MoN in Pnma, Y_Mo center, element-rich limits at μi = μi(pure element) or where a vacancy formation energy reaches zero, other compounds neglected by r²SCAN (remark: not checked against measurements; the perfect host can distort, which makes this less sure) => solution energy (Mo-rich, Y from bulk Y) -0.86 eV, solution energy (N-rich, Y from bulk Y) -1.88 eV
Hf2Si2O5N2 (amorphous), one Ar atom, guest in the most stable position of one cell, its centre 3.1 Å from the nearest atom of the empty glass, nearest guest–host pair Ar–O at 3.12 Å by r²SCAN on r²SCAN+rVV10 geometries (remark: not checked against measurements; a learned potential made the glass) => solution energy (from the free gas, negative if bound) -0.07 eV
ZrN in Fm-3m, Ar_i center, kick-out geometry (lowest energy), Ar in the N site with the ejected N nearby, neighbours of Ar: 4 N, 6 Zr, host N moved off lattice positions, Ar(g) reference by r²SCAN (remark: not checked against measurements; the small cell strains the interstitial, raising its energy) => solution energy (without zero-point energy) 12.60 eV, solution energy (with zero-point energy) 12.66 eV
TaSi2 in P6222, B trapped at a vacancy of Ta, B next to 4 Si, including the vacancy's formation, B taken from B2H6 with release of H2, removed Ta referred to the pure element by r²SCAN+rVV10 on rescaled r²SCAN geometries (remark: not checked against measurements) => solution energy (without zero-point energy) 4.41 eV, solution energy (with zero-point energy from r2SCAN) 4.08 eV
RhAl in Pm-3m, Na_Al center by PBEsol on r²SCAN geometries (remark: not checked against measurements) => solution energy (against bulk Na and bulk Al) 2.44 eV
TaC in Fm-3m, Ir_Ta center, element-rich limits at μi = μi(pure element) or where a vacancy formation energy reaches zero, other compounds neglected by optB86b-vdW on r²SCAN geometries (remark: not checked against measurements) => solution energy (Ta-rich, Ir from bulk Ir) 3.55 eV, solution energy (C-rich, Ir from bulk Ir) 2.95 eV
Nb_i in amorphous Ru50Zr50, relaxation started from the biggest holes in the network, averaged over sites by RPBE on r²SCAN geometries (remark: not checked against measurements; a learned potential made the glass) => solution energy (against bulk Nb) 0.57 eV
amorphous In2O3, one H2 molecule, at one cell's lowest site, centred 2.14 Å from the nearest atom of the undisturbed glass, closest contact H to O 1.98 Å by r²SCAN+rVV10 (remark: not checked against measurements; a learned potential made the glass; for the intact gas, which may also react with the glass) => solution energy (from the free gas, negative if bound) 0.58 eV, zero-point correction to the solution energy 0.16 eV
single Ni impurity in OSG (SiCOH) with a CH3/Si ratio of 1, charge state +2, EF at midgap, averaged over the lowest-energy site of each cell by r²SCAN+rVV10 on r²SCAN geometries (remark: not checked against measurements; the glass is a bond-switching model) => solution energy (against bulk Ni) 4.85 eV, solution energy (against a free Ni atom) 0.00 eV
Mg_i in a-SiOCN:H (11% H), charge state q = 0, lowest-energy site per supercell, averaged over supercells by r²SCAN (remark: not checked against measurements; the glass is a bond-switching model; the glass settled further in some cells) => solution energy (against bulk Mg) -0.26 eV, solution energy (against a free Mg atom) -1.97 eV
Ni_i in amorphous GeSe, charge state -1, EF at midgap, averaged over the lowest-energy site of each cell by r²SCAN+rVV10 on r²SCAN geometries (remark: not checked against measurements; a learned potential made the glass) => solution energy (against bulk Ni) -0.09 eV, solution energy (against a free Ni atom) -4.94 eV
Ge_i in amorphous ZrO2, charge state +2, EF at midgap, averaged over the lowest-energy site of each cell by DD-PBE0 on r²SCAN geometries (remark: not checked against measurements; a learned potential made the glass) => solution energy (against a free Ge atom) -3.85 eV
IrSi in Pnma, Sb on Si's site, rich limits set by the pure elements or spontaneous vacancies, ignoring other compounds by RPBE on r²SCAN geometries (remark: not checked against measurements) => solution energy (Ir-rich, Sb from bulk Sb) 0.11 eV, solution energy (Si-rich, Sb from bulk Sb) 1.44 eV
K_i in amorphous SnO2, charge state +1, EF at midgap, averaged over the lowest-energy site of each cell by r²SCAN+rVV10 on r²SCAN geometries (remark: not checked against measurements; a learned potential made the glass) => solution energy (against bulk K) -3.27 eV, solution energy (against a free K atom) -4.19 eV
Y2Si2O7 (amorphous), one Ar atom, guest in the most stable position of one cell, its centre 2.52 Å from the nearest atom of the empty glass, nearest guest–host pair Ar–O at 2.70 Å by rev-vdW-DF2 on r²SCAN+rVV10 geometries (remark: not checked against measurements; a learned potential made the glass) => solution energy (from the free gas, negative if bound) 0.57 eV
an extra Ta atom in amorphous SiO2, charge 0, mean over cells' lowest sites by DD-PBE0 on r²SCAN geometries (remark: not checked against measurements; a learned potential made the glass) => solution energy (against a free Ta atom) -3.42 eV
Pd_i in amorphous Si3N4, charge state q = 0, lowest-energy site per supercell, averaged over supercells by HSE06 on r²SCAN geometries (remark: not checked against measurements; a learned potential made the glass; the guest binds to a flaw of the glass in some cells; the glass settled further in some cells) => solution energy (against a free Pd atom) -2.08 eV
an extra V atom in amorphous TiB2, relaxed from the largest voids, mean over sites by PBEsol on r²SCAN geometries (remark: not checked against measurements; a learned potential made the glass; the glass settled further at some sites) => solution energy (against bulk V) -1.24 eV
Mo_i in amorphous Al3O3N, charge state +2, EF at midgap, averaged over the lowest-energy site of each cell by r²SCAN (remark: not checked against measurements; a learned potential made the glass) => solution energy (against bulk Mo) 3.25 eV, solution energy (against a free Mo atom) -2.36 eV
W2C in P-31m, Li_W center, element-rich limits at μi = μi(pure element) or where a vacancy formation energy reaches zero, other compounds neglected by optB86b-vdW on r²SCAN geometries (remark: not checked against measurements) => solution energy (W-rich, Li from bulk Li) -0.04 eV, solution energy (C-rich, Li from bulk Li) -0.12 eV
OsAl in Pm-3m, Ar trapped at a vacancy of Al, Ar next to 7 Al and 4 Os, one Os atom moved from its own site to a site of Al, including the vacancy's formation, Ar taken from Ar gas, removed Al referred to the pure element by PBEsol on rescaled r²SCAN geometries (remark: not checked against measurements) => solution energy (without zero-point energy) 8.86 eV, solution energy (with zero-point energy from r2SCAN) 8.90 eV
Nb4N3 in I4/mmm, interstitial Ga by r²SCAN (remark: not checked against measurements) => solution energy (against bulk Ga) 3.89 eV
MoP in P-6m2, Mg_i center by RPBE on r²SCAN geometries (remark: not checked against measurements) => solution energy (against bulk Mg) 5.83 eV
Ta4N5 in I4/m, F_i center, most stable position, F coordination: 6 N + 3 Ta, F precursor: HF, by-product: H2 by PBEsol on rescaled r²SCAN geometries (remark: not checked against measurements) => solution energy (without zero-point energy) 3.38 eV, solution energy (with zero-point energy from r2SCAN) 3.34 eV